Formula; System; Method; Remark; Q_Bader of solute Mn [e]; Mn solute magnetic moment [μB]
Mn at the Σ = 9 (114)[1-10] symmetric tilt grain boundary in fcc Cu; substitutional at Cu site, 0.92 solute atoms/nm²; DFT (r2SCAN); a lower structure may exist; 0.76; 4.06